First-principles data

An O atom (neighbours Ga at 1.77 Å (which has 4 O), Ga at 1.86 Å (4 O), In at 2.10 Å (5 O); 3.3 Å from the defect) at an O vacancy (charge +2; the missing O was bonded to 1 In and 2 Ga; nearest metals Ga at 2.1 Å, In at 2.2 Å, Ga at 2.4 Å, Zn at 3.0 Å and Ga at 3.0 Å) in a-InGaZnO<sub>4</sub> (cooling rate 270 K/ps) (broadening width 1 eV, energies corrected to reproduce the experimental peak in ZnO) was studied in LAK with a full core hole on r2SCAN geometries (remark: not checked against measurements; a learned potential made the glass; includes a lasting rearrangement of the glass), where its O K-edge XAS peak cross-section (1st of 3 peaks) equals 1.17 Mb, its O K-edge absorption cross section at the 2nd of 3 peaks equals 0.85 Mb and its photoabsorption cross-section σ at the 3rd of 3 O K-edge peaks equals 0.37 Mb.

Within r2SCAN with a full core hole, an O atom (of a hydroxyl; neighbours Zn at 2.02 Å (which has 5 O), Zn at 2.19 Å (4 O), In at 2.21 Å (5 O); H at 0.978 Å; 0.98 Å from the defect) at interstitial H (charge +1; as a hydroxyl; nearest metals Zn at 2.3 Å, Ga at 2.5 Å, In at 2.7 Å, Zn at 2.8 Å and Ga at 3.0 Å) in non-crystalline In–Ga–Zn oxide with [In]:[Ga]:[Zn] = 1:2:1 (broadening width 1 eV, energies corrected to reproduce the experimental peak in ZnO) (remark: not checked against measurements; a learned potential made the glass; includes a lasting rearrangement of the glass) is found to have an O K-edge XAS peak cross-section (1st of 2 peaks) of 1.25 Mb and an O K-edge absorption cross section at the 2nd of 2 peaks of 0.47 Mb.

An O atom (neighbours Ga at 1.82 Å (which has 4 O), Ga at 1.83 Å (4 O), Ga at 1.85 Å (4 O)) in Ga<sub>2</sub>O<sub>3</sub> (amorphous) (quenched sample no. 3, free of defects, convolved with a 1 eV broadening function, energies calibrated on the observed peak of ZnO) was studied in LAK with a full core hole on r2SCAN geometries (remark: not checked against measurements; a learned potential made the glass), where its O K-edge XAS peak cross-section (1st of 2 peaks) equals 1.13 Mb and its O K-edge absorption cross section at the 2nd of 2 peaks equals 1.36 Mb.

An O atom (neighbours Ga at 1.84 Å (which has 4 O), In at 2.10 Å (5 O), In at 2.17 Å (5 O)) in non-crystalline In–Ga–Zn oxide with [In]:[Ga]:[Zn] = 2:1:1 (quenched sample no. 1, free of defects, convolved with a 1 eV broadening function, energies calibrated on the observed peak of ZnO) was studied in r2SCAN with half a core hole (remark: not checked against measurements; a learned potential made the glass), where its O K-edge XAS peak cross-section (1st of 2 peaks) equals 1.13 Mb and its O K-edge absorption cross section at the 2nd of 2 peaks equals 0.88 Mb.

An O atom (of a hydroxyl; neighbours Ga at 1.89 Å (which has 4 O), Zn at 2.00 Å (4 O); H at 0.969 Å; 0.97 Å from the defect) at interstitial H (charge +1; as a hydroxyl; nearest metals Ga at 2.4 Å, Zn at 2.4 Å, Ga at 2.6 Å, In at 2.9 Å and Ga at 3.1 Å) in non-crystalline In–Ga–Zn oxide with [In]:[Ga]:[Zn] = 1:3:6 (broadening width 1 eV, energies corrected to reproduce the experimental peak in ZnO) was studied in LAK with a full core hole on r2SCAN geometries (remark: not checked against measurements; a learned potential made the glass), where its O K-edge XAS peak cross-section (1st of 2 peaks) equals 1.25 Mb and its O K-edge absorption cross section at the 2nd of 2 peaks equals 1.07 Mb.

The mean spectrum of 8 random O atoms in non-crystalline In–Ga–Zn oxide with [In]:[Ga]:[Zn] = 4:2:3 (quenched sample no. 3, free of defects, convolved with a 1 eV broadening function, energies calibrated on the observed peak of ZnO) was studied in r2SCAN with half a core hole (remark: not checked against measurements; a learned potential made the glass), where its O K-edge XAS peak cross-section (1st of 2 peaks) equals 0.93 Mb and its O K-edge absorption cross section at the 2nd of 2 peaks equals 1.00 Mb.

Within r2SCAN with a full core hole, an O atom (neighbours Ga at 1.91 Å (which has 4 O), Ga at 1.91 Å (4 O), Zn at 2.08 Å (4 O), In at 2.31 Å (5 O)) in amorphous In-Ga-Zn oxide (In:Ga:Zn = 1:1:4) (defect-free, quenched sample 2, 1 eV broadening, energy scale calibrated to ZnO's measured peak) (remark: not checked against measurements; a learned potential made the glass) is found to have a cross-section at the top of the only O K-edge NEXAFS peak of 1.37 Mb.

Within r2SCAN with a full core hole, an O atom (neighbours Zn at 1.83 Å (which has 3 O), In at 2.09 Å (5 O), In at 2.11 Å (6 O); 2.98 Å from the defect) at an O vacancy (charge +2; the missing O was bonded to 2 In and 2 Zn; nearest metals Zn at 1.9 Å, In at 2.2 Å, In at 2.3 Å, Zn at 2.5 Å and In at 3.6 Å) in amorphous In-Ga-Zn oxide (In:Ga:Zn = 3:1:2) (1 eV broadening, energy scale calibrated to ZnO's measured peak) (remark: not checked against measurements; a learned potential made the glass) is found to have an O K-edge XAS peak cross-section (1st of 5 peaks) of 1.17 Mb, an O K-edge absorption cross section at the 2nd of 5 peaks of 0.52 Mb, a photoabsorption cross-section σ at the 3rd of 5 O K-edge peaks of 0.55 Mb, an O K-edge XAS peak cross-section (peak 4 of 5) of 0.46 Mb and an O K-edge XAS peak cross-section (peak 5 of 5) of 0.45 Mb.